Calculated properties

[HSE06 on r2SCAN geometries] non-crystalline Ga-Zn oxide of metal composition Ga:Zn = 5:1, O atom (neighbours Ga at 1.85 Å (which has 4 O), Ga at 1.90 Å (4 O), Zn at 2.16 Å (4 O), Ga at 2.17 Å (4 O); 2.48 Å from the defect) at an O vacancy holding one H (charge 0; as H on metal; the missing O was bonded to 2 Ga and 1 Zn; nearest metals Ga at 1.8 Å, Zn at 2.0 Å, Ga at 2.2 Å, Ga at 2.6 Å and Ga at 2.8 Å) (remark: a learned potential made the glass; this form is never the stable one in HSE06): atomic s spin population ρ_s in the PAW sphere = 0.007 electrons, n_p↑ − n_p↓ within the atomic PAW sphere = 0.029 electrons
[r2SCAN + T-matrix and Boltzmann transport] diamond-cubic Ge (Fd-3m), V on Ge's site, charge -1, 2 unpaired electrons, no free-carrier scattering, 1e20 defects/cm³ (remark: this method missed its lab check on dopants that give free carriers; leaves out scattering by the defect's spin or reorientation): average phonon-defect scattering rate at 0.5 THz = 0.063 ns⁻¹, average phonon-defect scattering rate at 1 THz = 1.2 ns⁻¹, average phonon-defect scattering rate at 1.5 THz = 11 ns⁻¹, average phonon-defect scattering rate at 2 THz = 90 ns⁻¹, average phonon-defect scattering rate at 3 THz = 53 ns⁻¹, average phonon-defect scattering rate at 4 THz = 9.0 ns⁻¹
[HSE] a vacancy of Te beside a vacancy of Te in the same plane in free-standing monolayer GaTe (remark: such sites, shapes and spins missed their lab check): spin magnetic moment per supercell, charge state +2 = 0.0 μ_B, spin magnetic moment per supercell, charge state +1 = 1 μ_B, spin magnetic moment per supercell, charge state 0 = 0.0 μ_B, spin magnetic moment per supercell, charge state -1 = 1 μ_B, spin magnetic moment per supercell, charge state -2 = 0.0 μ_B
[PBEsol on HSE06 geometries] α-Al2O3 (R-3c), Ge on Al's site next to a vacancy of O, charge -2, spin 1/2, about C1 symmetry, nucleus: O with 3 Al at 1.76 to 1.83 Å, 2.64 Å from the atom with the most spin: ¹⁷O A_iso = -49.8 MHz, axial component of the ¹⁷O hyperfine tensor, (A∥ − A_iso)/2 = -8.12 MHz, electric quadrupole interaction constant eQV_zz/h of O-17 = 2.49 MHz, spin-up minus spin-down electron count in the atom's Voronoi cell = 0.065 electrons
[r2SCAN+rVV10] atomic H adsorbed on α-cristobalite SiO2(101) with 4.9 OCH3 per nm², coverage 0.61 per nm² (remark: not checked against measurements; at best metastable, as a reacted form is lower in r2SCAN+rVV10): adsorption energy, negative when adsorption is favourable = -0.09 eV, binding energy relative to ½ H₂ (negative = more stable than ½ H₂) = 2.25 eV
[r²SCAN] low-density a-InGaZnO₄ (ρ = 5.53 g/cm³), O atom (bonded to 2 In and 2 Zn at 1.90 to 2.33 Å), defect-free, melt-quenched sample 6 (remark: such values missed their lab check; a learned potential made the glass): electric quadrupole coupling constant C_Q of the O-17 nucleus = 2.37 MHz, asymmetry parameter of the nuclear quadrupole interaction = 0.47
[r2SCAN-D4//ωB97X-D3(BJ)] gas-phase ion-pair formation e⁻ + i-C3F7I → i-C3F7⁺ + I⁻ + e⁻, parent molecule: heptafluoro-2-iodopropane (remark: not checked against measurements): thermochemical reaction threshold ΔE(0 K) = 9.00 eV
[r2SCAN+rVV10] β-Si₃N₄(0001) with mixed OH/NH termination (6.0 and 6.0 groups per nm², respectively), dichlorobis(cyclopentadienyl)hafnium adsorbed, slab cell with a surface area of 1.50 nm² (remark: the slab has a lower form): adsorption-induced change in cell dipole moment, positive with the positive end outward = 1.24 e Å, zero-point energy correction to the adsorption energy = 0.02 eV, entropy change upon adsorption within the harmonic approximation, T = 250 °C, p = 1 bar = -190 J/(mol K)